[scalar-relativistic LDA] N + Cs system (two neutral atoms in free space), classical trajectories on the repulsive branch of the lowest potential curve found, at the stated c.m. energy (remark: not checked against measurements): transport cross section at 100 eV = 3.09 Å², transport cross section at 300 eV = 1.82 Å², transport cross section at 1000 eV = 0.869 Å², transport cross section at 3000 eV = 0.389 Å²
[r2SCAN+rVV10 on rev-vdW-DF2 geometries] clean (-111) surface of monoclinic ZrO2, ordered monolayer of the phosphonic acid C11H25O3P (R-PO(OH)2 → RPO3H* + H*, R = undecyl, H* on a surface anion), 2.25 × 10¹⁴ molecules/cm², 1 per cell (remark: this kind of calculation missed its lab check; such changes were mostly too negative; protons moved, so the layer isn't quite the equation's product): ΔWF upon coating (vacuum-level offset, band bending not included) = -1.03 eV